Computed values

When In on Zn's site next to a vacancy of O in wurtzite ZnO in P63mc (net spin 0 μB at charge +3 and 1 μB at charge +2, in a metastable form at charge +2) is calculated with HSE06 hybrid DFT (remark: one charge is never the lowest (negative U); the pair isn't bound at some charges; one vibration describes it poorly; such values missed their lab check), the Huang–Rhys factor on the q = +3 potential energy surface, starting from the q = +2 structure is 68, the ħω_eff, charge state q = +3, along the +3/+2 configuration coordinate is 19 meV and the ħω_eff, charge state q = +2, along the +3/+2 configuration coordinate is 14 meV.